Calculated properties

an antiparallel bilayer of GaSe-type AlTe on InSe with its upper layer shifted 5/6 of the cell's long diagonal from AbbA AccA stacking (sites lettered from the bottom, anions in capitals, strained to a common lattice, AbbA BaaB is at 1/3) was studied in r2SCAN+rVV10 (remark: not checked against measurements), where its energy relative to AbbA BaaB stacking equals 51.42 meV per unit cell, its distance from the top atomic plane of the lower layer to the bottom atomic plane of the upper layer equals 3.782 Å and its electrostatic potential offset between vacuum plateaus (top minus bottom) equals 79.5 mV.
an antiparallel bilayer of GaSe midway between AbbA BaaB and AbbA CbbC stacking (sites lettered from the bottom, anions in capitals) was studied in rev-vdW-DF2 (remark: not checked against measurements; sensitive to the choice of valence shells), where its energy relative to AbbA BaaB stacking equals 12.61 meV per unit cell and its distance from the top atomic plane of the lower layer to the bottom atomic plane of the upper layer equals 3.334 Å.
Within r2SCAN+rVV10, an antiparallel bilayer of InSe with its upper layer shifted 7/12 of the cell's long diagonal from AbbA AccA stacking (sites lettered from the bottom, anions in capitals, AbbA BaaB is at 1/3) (remark: not checked against measurements) is found to have an energy relative to AbbA BaaB stacking of 11.52 meV per unit cell and a distance from the top atomic plane of the lower layer to the bottom atomic plane of the upper layer of 3.190 Å.
a bilayer of GaSe-type In2SSe (Se-In-In-S from the bottom) on InSe with its upper layer shifted 5/12 of the cell's long diagonal from AbbA AccA stacking (sites lettered from the bottom, anions in capitals, strained to a common lattice, AbbA BaaB is at 1/3) was studied in r2SCAN+rVV10 (remark: not checked against measurements), where its energy relative to AbbA BaaB stacking equals 9.56 meV per unit cell, its distance from the top atomic plane of the lower layer to the bottom atomic plane of the upper layer equals 3.231 Å and its electrostatic potential offset between vacuum plateaus (top minus bottom) equals -175.0 mV.